At the LDA level, RuCoAl2 in P4/mmm shows a density of 7.381 g/cm3, an average nearest-neighbor distance of 2.486 angstrom, an a-axis length of 2.892 angstrom, a unit cell dimension c of 5.754 angstrom and a mean bond length between the Co site and its 14 nearest neighbours of 2.649 angstrom.
At the PBE level, Hf2ZrSiS8 in Cm shows a density of 4.281 g/cm3, an average nearest-neighbor distance of 2.371 angstrom, an a-axis length of 21.12 angstrom, a unit-cell parameter b of 3.716 angstrom, a unit cell dimension c of 7.245 angstrom and an angle β between the conventional lattice vectors a and c of 90.34 degrees.
According to PBE, PdZr3Ni2Si3 in P3m1 has a density of 6.079 g/cm3, an average nearest-neighbor distance of 2.495 angstrom, an a-axis length of 3.919 angstrom, a unit cell dimension c of 11.95 angstrom and a mean bond length between the Pd site and its 8 nearest neighbours of 2.882 angstrom.
At the PBEsol level, Mn3ZnN in Pm-3m shows a density of 7.810 g/cm3, an average nearest-neighbor distance of 2.020 angstrom, an a-axis length of 3.731 angstrom and a mean bond length between the Zn site and its 12 nearest neighbours of 2.638 angstrom. When it is measured, a = 3.902 Å (Mn4N type, 293 K).
According to PBE+D3(BJ), AlGa2N3 in P-6m2 has a density of 3.788 g/cm3, an average nearest-neighbor distance of 1.832 angstrom, an a-axis length of 3.173 angstrom, a unit cell dimension c of 20.95 angstrom and a mean bond length between the Ga site and its 3 nearest neighbours of 1.832 angstrom.
At the PBEsol level, Cd4S3Se in P3m1 shows a density of 5.059 g/cm3, an average nearest-neighbor distance of 2.539 angstrom, an a-axis length of 4.171 angstrom, a unit cell dimension c of 13.62 angstrom and a mean bond length between the Cd site and its 4 nearest neighbours of 2.554 angstrom.
At the PBE+D3(BJ) level, WReS3Te in P3m1 shows a density of 8.626 g/cm3, an average nearest-neighbor distance of 2.453 angstrom, an a-axis length of 3.287 angstrom, a unit cell dimension c of 12.22 angstrom and a mean bond length between the Re site and its 6 nearest neighbours of 2.391 angstrom.
At the PBEsol level, MgZr2N3Br in P4/mmm shows a density of 5.521 g/cm3, an average nearest-neighbor distance of 2.242 angstrom, an a-axis length of 3.165 angstrom, a unit cell dimension c of 9.871 angstrom and a mean bond length between the Br site and its 6 nearest neighbours of 3.041 angstrom.
At the PBE level, Ca2ZrRuO6 in C2/m shows a density of 4.881 g/cm3, an average nearest-neighbor distance of 2.082 angstrom, an a-axis length of 9.621 angstrom, a unit-cell parameter b of 5.653 angstrom, a unit cell dimension c of 5.623 angstrom and an angle β between the conventional lattice vectors a and c of 124.9 degrees.
At the r2SCAN level, IrCu2 in P-3m1 shows a density of 13.91 g/cm3, an average nearest-neighbor distance of 2.552 angstrom, an a-axis length of 2.642 angstrom, a unit cell dimension c of 6.308 angstrom and a mean bond length between the Ir site and its 12 nearest neighbours of 2.643 angstrom.
At the r2SCAN level, SiHfCN in Cm shows a density of 8.763 g/cm3, an average nearest-neighbor distance of 1.970 angstrom, an a-axis length of 10.52 angstrom, a unit-cell parameter b of 3.055 angstrom, a unit cell dimension c of 5.652 angstrom and an angle β between the conventional lattice vectors a and c of 104.0 degrees.
At the PBEsol level, HfV2TiO8 in Cmm2 shows a density of 6.010 g/cm3, an average nearest-neighbor distance of 1.904 angstrom, an a-axis length of 6.485 angstrom, a unit-cell parameter b of 6.545 angstrom, a unit cell dimension c of 5.940 angstrom and a mean bond length between the V site and its 6 nearest neighbours of 1.924 angstrom.
According to LDA, rhombohedral Sb has a density of 6.978 g/cm3, an average nearest-neighbor distance of 2.899 angstrom, an a-axis length of 4.283 angstrom, a unit cell dimension c of 10.94 angstrom and a mean bond length between the Sb site and its 6 nearest neighbours of 3.083 angstrom. Experiment gives Sb (R-3m) a density of 6.68 g/cm³ (α) and a = 4.308 Å (grey, rhombohedral).
At the PBEsol level, Sr2TiSnO6 in P4/mmm shows a density of 5.766 g/cm3, an average nearest-neighbor distance of 2.121 angstrom, an a-axis length of 3.986 angstrom, a unit cell dimension c of 7.936 angstrom and a mean bond length between the Ti site and its 6 nearest neighbours of 1.966 angstrom.
At the PBE level, NaKO in F-43m shows a density of 2.284 g/cm3, an average nearest-neighbor distance of 2.642 angstrom, an a-axis length of 6.100 angstrom and a mean bond length between the K site and its 4 nearest neighbours of 2.642 angstrom.
According to PBE, MnSi in F-43m has a density of 3.468 g/cm3, an average nearest-neighbor distance of 2.346 angstrom, an a-axis length of 5.418 angstrom and a shortest interatomic distance involving Mn of 2.346 angstrom. Experimentally, MnSi (cubic, P213) has a density of 5.9 g/cm³.
At the PBE level, BiScO3 in R3c shows a density of 7.103 g/cm3, an average nearest-neighbor distance of 2.120 angstrom, an a-axis length of 5.783 angstrom, a unit cell dimension c of 14.62 angstrom and a mean bond length between the Bi site and its 6 nearest neighbours of 2.422 angstrom.
At the r2SCAN level, calcite-type FeBO3 (ferromagnetic (0001) sheets with alternating magnetization) shows a density of 4.269 g/cm3 and an average nearest-neighbor distance of 1.509 angstrom. Measurements on FeBO3 (trigonal, R-3c) find a density of 4.28 g/cm³ (298 K, X-ray density).
According to PBEsol, CdZnSSe in R3m has a density of 5.109 g/cm3, an average nearest-neighbor distance of 2.428 angstrom, an a-axis length of 4.032 angstrom, a unit cell dimension c of 80.00 angstrom and a mean bond length between the Cd site and its 4 nearest neighbours of 2.545 angstrom.
At the rVV10 level, InBiSeTe2 in R3m shows a density of 6.723 g/cm3, an average nearest-neighbor distance of 3.022 angstrom, an a-axis length of 4.336 angstrom, a unit cell dimension c of 29.94 angstrom and a mean bond length between the Bi site and its 6 nearest neighbours of 3.128 angstrom.
According to r2SCAN, CaZnO2 in R-3m has a density of 4.930 g/cm3, an average nearest-neighbor distance of 2.246 angstrom, an a-axis length of 3.222 angstrom, a unit cell dimension c of 30.90 angstrom and a mean bond length between the Ca site and its 6 nearest neighbours of 2.333 angstrom.
According to PBE, ScGa2Al2N5 in Cm has a density of 5.314 g/cm3 and an average nearest-neighbor distance of 2.059 angstrom.
According to rev-vdW-DF2, GeO in P4/nmm has a density of 5.160 g/cm3, an average nearest-neighbor distance of 2.081 angstrom, an a-axis length of 3.604 angstrom, a unit cell dimension c of 4.391 angstrom and a mean bond length between the Ge site and its 4 nearest neighbours of 2.081 angstrom.
At the PBEsol level, Pb2TaSnO6 in Fm-3m shows a density of 9.912 g/cm3, an average nearest-neighbor distance of 2.183 angstrom, an a-axis length of 8.157 angstrom and a mean bond length between the Sn site and its 6 nearest neighbours of 2.082 angstrom.
At the PBEsol level, CdZnSe2 in P3m1 shows a density of 5.541 g/cm3, an average nearest-neighbor distance of 2.491 angstrom, an a-axis length of 4.124 angstrom, a unit cell dimension c of 6.831 angstrom and a shortest interatomic distance involving Cd of 2.594 angstrom.
At the LDA level, Zr3Nb3C4 in P3m1 shows a density of 7.186 g/cm3, an average nearest-neighbor distance of 2.192 angstrom, an a-axis length of 3.187 angstrom, a unit cell dimension c of 15.78 angstrom and a mean radius of the first coordination shell around the zirconium site of 2.267 angstrom.
According to PBE, Pb2ZrHfO6 in R3m has a density of 8.697 g/cm3, an average nearest-neighbor distance of 2.127 angstrom, an a-axis length of 5.914 angstrom, a unit cell dimension c of 14.75 angstrom and a shortest interatomic distance involving Pb of 2.449 angstrom.
At the PBEsol level, Nb (ε_biax = -0.75% in the (001) plane) shows a density of 8.887 g/cm3, an average nearest-neighbor distance of 2.825 angstrom, a shortest Nb nearest-neighbour distance of 2.825 angstrom, a longest Nb–neighbour distance in the first coordination sphere of 2.825 angstrom and a strain perpendicular to the (001) plane of 0.794 %. Experiment gives unstrained Nb (bc cubic, Im-3m) a density of 8.57 g/cm³ (293 K).
At the PBE level, VTi3Si2Ge2 in Pmmm shows a density of 5.460 g/cm3, an average nearest-neighbor distance of 2.587 angstrom, an a-axis length of 3.591 angstrom, a unit-cell parameter b of 4.466 angstrom, a unit cell dimension c of 7.509 angstrom and a mean bond length between the V site and its 12 nearest neighbours of 2.780 angstrom.
At the PBE level, K2AgTiF6 in Fm-3m (remark: doubtful: the cells may be in different spin or electronic states, so their differences needn't come from the stated change) shows a density of 3.345 g/cm3, an average nearest-neighbor distance of 2.249 angstrom, an a-axis length of 8.840 angstrom and a mean bond length between the K site and its 12 nearest neighbours of 3.135 angstrom.
At the PBEsol level, Co3O4 in Fd-3m (remark: not the ground state) shows a density of 6.286 g/cm3, an average nearest-neighbor distance of 1.901 angstrom, an a-axis length of 7.984 angstrom and a mean radius of the first coordination shell around the cobalt site of 1.902 angstrom. Measurements on it find a density of 6.07 g/cm³ (288 to 298 K) and a = 8.11 Å (spinel).
According to PBEsol, CrMoO6 in P4/n has a density of 3.893 g/cm3, an average nearest-neighbor distance of 1.707 angstrom, an a-axis length of 4.878 angstrom, a unit cell dimension c of 8.746 angstrom and a mean bond length between the Cr site and its 5 nearest neighbours of 1.741 angstrom.